Simulation summary

## rhombohedral VTe2H (space group R3m)
rVV10 results
elastic stiffness coefficient c13: 15.47 GPa
elastic stiffness coefficient c33: 45.07 GPa
elastic stiffness coefficient c44: 10.46 GPa
Poisson's ratio νH in the Hill approximation: 0.287

## Heusler TiCo2Al (space group Fm-3m)
DFT (r2SCAN) results
V/N: 12.2 Å3/atom

## orthorhombic MgZn2S2Se (space group Imm2), Sb atom occupying a Mg lattice site (Sb_Mg), 1 in 9
ωB97X results
remark: doubtful
computed maximum gap around the Fermi energy: 5.295 eV

## trigonal Ru4RhNi (space group P3m1), (11-20) facet, 6.7 Å film
HISS results
computed bandgap: 0.00 eV

## FrCrSe2 (space group R3m), (11-20) surface, 7.7 Å film
hybrid DFT (HSE06) results
magnetization M: 0.75 μB/atom

## tetragonal ScBiSe (space group P4/nmm)
PET-OMAD-S (machine-learned potential) results
elastic stiffness coefficient c44: 24.13 GPa
Poisson's ratio νH in the Hill approximation: 0.257
polycrystalline P-wave velocity: 3.619 km s⁻¹
vt (polycrystal): 2.071 km s⁻¹
elastic Debye temperature θD: 235.9 K

## cubic Ca3Ni4Sn4 (space group I-43m)
r2SCAN+rVV10 results
mean density of states in a window of roughly ±0.4 eV centred on EF: 0.583 states/eV per atom

## tetragonal Y3Ni2Zn (space group P4/mmm), (101) facet, 9.7 Å film
HISS results
computed bandgap: 0.00 eV

## orthorhombic AgCuF3 (space group Pnma), (100) facet, 11.1 Å film
SevenNet-l3i5 (machine-learned potential) results
specific surface energy: 0.16 J m-2

## monoclinic Ta5Ru (space group C2/m)
DFT (r2SCAN) results
V/N: 17.2 Å3/atom

## orthorhombic Pb2SnS3 (space group Pmmn), (010) facet, 18.6 Å film
DFT (r2SCAN) results
IP: 4.28 eV

## Ca2Pt3CuGa4 (space group P-4m2), Ag substituting for Cu, 1 in 4
SOGGA results
mean density of states in a window of roughly ±0.4 eV centred on EF: 0.477 states/eV per atom